Computed values

skippenite (Bi<sub>2</sub>Se<sub>2</sub>Te) (space group R-3m, #166), silver-for-bismuth substitution (Ag<sub>Bi</sub>), sublattice concentration 1/14 | r²SCAN+D3(BJ) (remark: doubtful) | ΔE<sub>sub</sub>: 1.81 eV
Ga<sub>2</sub>Si<sub>2</sub>O<sub>7</sub> (space group C2/m, #12), (110)-oriented surface, slab thickness = 4.8 Å | r²SCAN+D4 | surface energy: 0.82 J m⁻²
KIBr<sub>2</sub> (space group R-3m, #166), tellurium-for-bromine substitution (Te<sub>Br</sub>), sublattice concentration 1/14 | DD-r²SCANH (remark: doubtful) | calculated widest DOS gap near the Fermi level E<sub>F</sub>: 2.354 eV
IrCoPtAl (space group P4mm, #99), (110)-oriented surface, slab thickness = 5.9 Å | HISS | calculated E<sub>g</sub>: 0.00 eV
MnRu2RhGa2 (space group C2/m) | AM05 (remark: not the ground state) | mean density of states in a window of roughly ±0.4 eV centred on E<sub>F</sub>: 0.619 states/eV per atom | spin polarization ratio near the Fermi energy: 34.33 % | maximum site-projected spin moment: 2.961 Bohr magnetons
Hf3Se (space group I-4) | AM05 (remark: doubtful: it includes the strain energy of another functional's geometry) | enthalpy of formation: -0.58 eV per atom
BaRhAg<sub>2</sub>In<sub>4</sub> (space group R-3m, #166), (11-20)-oriented surface, slab thickness = 9.2 Å | PET-OMat-S (machine-learned potential) | surface energy: 0.55 J m⁻²
Ba<sub>2</sub>Pt<sub>3</sub>AgSn<sub>4</sub> (space group P-4m2, #115) | r²SCAN | mean density of states in a window of roughly ±0.4 eV centred on E<sub>F</sub>: 0.479 states/eV per atom
PbCd<sub>2</sub>Sn<sub>2</sub>Te<sub>5</sub> (space group Cm, #8) | r²SCAN | volume per atom: 31.1 Å³/atom
Co2Cu5 (space group I4/mmm), (101) surface, 10.0 Å film | PBEsol | surface energy: 2.20 J m⁻²
Ag<sub>5</sub>Al, (10-10)-cut slab, ~9 Å slab cut parallel to {11-20} of the hexagonal parent structure, with Li occupying the outermost Ag sites | vdW-DF3-opt1 | work function: 2.99 eV
NbPt<sub>12</sub>Al<sub>3</sub> (space group P4/mmm, #123), neutral missing platinum atom (v<sub>Pt</sub>) (site 1 of 5), calculated in a cell of 32 atoms | r²SCAN | mean outward relaxation of the nearest neighbours around the defect: -0.043 Å | maximum host-atom displacement Δr<sub>max</sub>: 0.069 Å
double perovskite Ba<sub>2</sub>LuIrO<sub>6</sub>, neutral lutetium-on-barium antisite defect (Lu<sub>Ba</sub>), calculated in a cell of 30 atoms | r²SCAN | mean outward relaxation of the nearest neighbours around the defect: -0.106 Å | maximum host-atom displacement Δr<sub>max</sub>: 0.786 Å
FrAsSe<sub>3</sub> (space group P2<sub>1</sub>, #4) | PBEsol | harmonic mean of the directional hole effective masses: 1.715 m0 | G<sub>H</sub>: 6.39 GPa | Hill-averaged Young's modulus: 16.64 GPa | VRH Poisson's ratio: 0.302 | speed of sound (longitudinal, polycrystalline): 2.064 km/s
BaIn<sub>4</sub>Sb<sub>2</sub> (space group C2/m, #12) | r²SCAN | calculated E<sub>g</sub>: 0.00 eV
CuAgBiO<sub>4</sub> (space group P-1, #2) | LDA | mean density of states in a window of roughly ±0.4 eV centred on E<sub>F</sub>: 0.474 states/eV per atom | maximum site-projected spin moment: 0.000 Bohr magnetons
HfTi<sub>3</sub>Pt<sub>6</sub>Ni<sub>6</sub> (space group Fmm2, #42) | BEEF-vdW (remark: doubtful: it includes the strain energy of another functional's geometry) | enthalpy of mixing ΔH<sub>mix</sub> from the Pmmm end members Ti<sub>2</sub>Pt<sub>3</sub>Ni<sub>3</sub> and Hf<sub>2</sub>Pt<sub>3</sub>Ni<sub>3</sub>: 5.878 meV/atom
C54 TiGe<sub>2</sub> | LDA | enthalpy of formation: -0.49 eV per atom
AgBC<sub>4</sub>N<sub>4</sub> (space group P-43m, #215), phosphorus-for-nitrogen substitution (P<sub>N</sub>), sublattice concentration 1/16 | r²SCAN | lattice parameter along the a axis: 5.758 Å | mean separation between the doped site and its nearest neighbour (NN): 1.538 Å | ΔV/V (per-atom volumes): 0.687 %
W<sub>3</sub>IrPtAl<sub>3</sub> (space group P3, #143) | r²SCAN | volume per atom: 15.1 Å³/atom
Ag<sub>2</sub>CrGaF<sub>8</sub> (space group Cmmm, #65), neutral missing fluorine atom (v<sub>F</sub>) (next to 1 Ga), calculated in a cell of 24 atoms | vdW-DF-cx (remark: doubtful: the moment doesn't fit the electron count, so bands are partly filled on this k-mesh) | calculated widest DOS gap near the Fermi level E<sub>F</sub>: 0.527 eV | calculated energy gap between occupied and unoccupied states: 0.000 eV
CoIn<sub>6</sub> (space group P4/mmm, #123) | r²SCAN | calculated E<sub>g</sub>: 0.00 eV
BaCuBSe<sub>3</sub> (space group C2/m, #12), (100)-oriented surface, slab thickness = 10.3 Å | PBEsol (remark: doubtful: the cells may differ in a second way, such as a distortion that only some of them made, so their differences needn't come from the stated change) | electron affinity (EA): 2.87 eV
MgCd<sub>2</sub>SSe<sub>2</sub> (space group P3m1, #156), bismuth-for-selenium substitution (Bi<sub>Se</sub>) (next to 3 Cd and 3 Mg), sublattice concentration 1/18 | HSE06 | maximum site-projected spin moment: 0.274 Bohr magnetons